Computed values

Compound & System & Method & Remark & Binding energy of the Ru 3d5/2 photoemission line (zero at the Fermi level, calibrated using one measured line) [eV] & ΔEB(Ru 3d5/2) relative to the substrate line [eV] \\
\hline
clean (0001) surface of ruthenium & surface Ru atom (bonded to 9 Ru, and to Cl of the adsorbate; level with the adsorbate-free surface's top heavy atom; one of 5 alike) beside the adsorbed product of the step SiH2Cl* → SiH2* + Cl* (earlier: SiH2Cl2 dissociates at its bond to Cl), adsorbed at an areal density of 0.99/nm² & PBEsol ΔSCF on r2SCAN+rVV10 geometries & its lab check passed, but had no case like this; two H had left the Si atom beforehand, which the equation doesn't show; the product may have lower forms & 279.76 & -0.24 \\